DFT results

compound; symmetry; case; theory; remark; result
aqueous PAA + HF oxidation of the Ge–Si bond of Ge(OH)3–SiH3, a SiGe cluster model; -; 3 additional explicit water molecules, 1 M preassociated etchant, stepwise oxidation; ωB97M-V/SMD//B3LYP-D4; "this method missed its lab check; no saddle was found, so a constrained structure stands in for it"; "Gibbs energy of the fifth transition state relative to the separated reactants (Si-O forms, 25 °C) -23.4 kJ/mol; Gibbs energy of the seventh transition state relative to the separated reactants (Si-F breaks and H transfer, 25 °C) 16.6 kJ/mol"
single S adatom on clean GaN(10-10); -; -; transition-state theory on HSE06//r2SCAN+rVV10 with r2SCAN+rVV10's prefactor; "the same calculation in r2SCAN+rVV10 missed its lab check on barriers; assumes that the spin changes freely along the path"; "site-to-site jump frequency per path along the second-easiest direction at 25 °C 1.4e-13 s⁻¹; site-to-site jump frequency per path along the second-easiest direction at 100 °C 2.7e-08 s⁻¹; site-to-site jump frequency per path along the second-easiest direction at 250 °C 0.027 s⁻¹; site-to-site jump frequency per path along the second-easiest direction at 400 °C 59 s⁻¹"
InN (indium nitride); -; Pd_i center, chemical potentials referenced to the elemental phases; rev-vdW-DF2 with HSE06 band edges; "an unsure finite-size correction; a lower state may be missing; not checked against measurements"; "E_form (E_F at midgap) 2.92 eV; most stable charge state with the Fermi level at midgap 2 e"
Al at the Σ19 (331)[1-10] symmetric tilt grain boundary in fcc Cu; -; Cu-site substitution, solute areal density 0.9 nm⁻²; PBEsol + Landauer transport; "the same calculation in r2SCAN missed its lab check on pure metals' clean boundaries; may not be converged"; "added area-specific resistance vs. the undoped boundary 0.009 fΩ m²; area-specific resistance 0.261 fΩ m²; mean probability of electron backscattering at the interface 23.2 %; area-normalized Landauer conductance 0.8885 ×10¹⁵ S/m²"
tetragonal TiAlN2; I41/amd, no. 141; Ir_i center, ordered alloy; RPBE on r2SCAN geometries; not checked against measurements; dissolution energy of Ir, referenced to bulk Ir 8.59 eV
tetragonal ordered Ga0.5Al0.5Sb; P-4m2, no. 115; Ti_Al center, ordered alloy; HSE06; this method missed its lab check; "max. stable charge state q 0.00 e; lowest stable defect charge state -1 e"
a free-standing (112) film of 8 cation layers cut from tetragonal (P42/nmc) Hf0.5Zr0.5O2; -; indexed on a 3.6 × 3.6 × 5.2 Å cell, Hf and Zr in alternate planes, with 1 × (O replaced by 2 Cl) on each face per 37 Å² cell; LDA on r2SCAN+rVV10 geometries; "not checked against measurements; it may have no barrier to the lower form; rough, as the bare film leaves this phase; only metastable"; formation energy of the Cl-substituted slab from the clean slab and HCl with loss of H2O, per O replaced by 2 Cl (negative if favourable) -2.248 eV
m-phase HfO2(001) contacted on both sides by Ti3AlC(001); -; "Y on Hf's site (2.9 Å into the monoclinic HfO2(001) from the electrode's outer plane; nearest its centre are Y at 0.0 Å, O at 2.2 Å and O at 2.2 Å) in a stack"; PBEsol on r2SCAN geometries; "atoms' shifts narrowly missed their lab check; one small model of the interface; the stack's own moments are left out"; "defect-induced initial-state O 1s CLS of a single atom at 3.8 Å from the centre of the defect 0.01 eV; defect-induced initial-state Ti 2p CLS of a single atom at 3.8 Å from the centre of the defect 0.07 eV"